the strontium iridium oxide Sr2IrO3 (Immm) was studied in DFT (r2SCAN), where its calculated E_g^SOC equals 0.00 eV.
Within r2SCAN+U, MgMnV5O12 (P1) is found to have a magnetic moment per atom of 0.53 Bohr magnetons per atom.
Within r2SCAN+U+rVV10, Cs2WOCl5 (I4mm) is found to have a minimum W–O interatomic distance of 1.71 angstrom, a minimum W–Cl interatomic distance of 2.41 angstrom and a minimum Cs–Cl interatomic distance of 3.56 angstrom.
the Ba-In-Al compound Ba3In2Al2 (C2/m) was studied in DFT (r2SCAN), where its elastic modulus c44 equals 25.7 GPa, its elastic modulus c55 equals 21.1 GPa, its elastic modulus c66 equals 9.4 GPa, its elastic modulus c15 equals 1.2 GPa, its elastic modulus c25 equals -0.6 GPa and its elastic modulus c35 equals 10.4 GPa.
the lanthanum magnesium antimonide La6Mg23Sb (Fm-3m) was studied in DFT (r2SCAN), where its elastic shear modulus equals 23.0 GPa, its elastic modulus equals 57.7 GPa, its Poisson's ratio equals 0.26, its calculated density equals 3.16 g/cm3, its bulk modulus (K) equals 39.6 GPa and its universal anisotropy index (5G_V/G_R + K_V/K_R − 6) equals 0.49.
Within DFT (r2SCAN), SrZnOSe (Pnma) is found to have a linear pressure coefficient of E_g of 64.0 meV/GPa, a calculated ∂E_g/∂(ln V) of -3.93 eV, a calculated direct band gap deformation potential ∂E_g,dir/∂ln V of -3.93 eV and a bulk modulus (K) of 61.3 GPa.
the Cs-Pt-Ga compound CsPtGa (Cmme) was studied in r2SCAN+rVV10, where its cell volume per atom equals 41.9 Å^3/atom.
the calcium nickel arsenide Ca3Ni2As4 (C2/m) was studied in DFT (r2SCAN), where its real part of the dielectric constant at a wavelength of 633 nm equals 2.2 and its imaginary part of the dielectric function at 633 nm equals 20.
Within DFT (r2SCAN), CaAl2SiO6 (P1) is found to have a cell volume per atom of 10.5 Å^3/atom.
Zn3V2Si4O14 (C2/c) was studied in r2SCAN+U, where its onset of opposite-spin states below the top of the valence band equals 2.21 eV and its opposite-spin conduction band edge above the CBM equals 0.25 eV.
Within DFT (r2SCAN), the rubidium uranium niobium oxide RbUNbO6 (Imma) is found to have an average Bader volume per Rb atom of 31.4 Å^3, an average Bader volume per U atom of 14.2 Å^3, an average Bader volume per Nb atom of 8.9 Å^3 and an average Bader volume per O atom of 16.6 Å^3.
Within DFT (r2SCAN), the Mg-Hf-Zr compound MgHfZr6 (P4/mmm) is found to have a density of states at the Fermi energy including spin-orbit interaction of 1.24 per eV per atom and a binding energy per atom relative to free atoms (SOC included) of 5.11 eV/atom.
the La-Ru-Zn compound La4RuZn (C2/c) was studied in DFT (r2SCAN), where its average imaginary part of the interband relative permittivity (800–2500 nm) equals 36.
Within DFT (r2SCAN), the copper hafnium sulfide CuHf2S4 (Fd-3m) is found to have a real part of the dielectric constant at a wavelength of 633 nm of 12 and an imaginary part of the dielectric function at 633 nm of 3.8.
Within DFT (r2SCAN), Ta6Mo5Mn (Immm) is found to have a size of the spin moment per manganese atom with spin-orbit interaction included of 2.92 μB.
the Pd-Ag-Zn compound PdAgZn6 (P-6m2) was studied in DFT (r2SCAN), where its occupation n_4d per Pd atom equals 9.6, its mean energy of the filled palladium 4d states measured from the Fermi level equals -3.44 eV, its occupation n_4d per Ag atom equals 9.8, its mean energy of the filled silver 4d states measured from the Fermi level equals -5.74 eV, its occupation n_3d per Zn atom equals 10 and its mean energy of the filled zinc 3d states measured from the Fermi level equals -7.83 eV.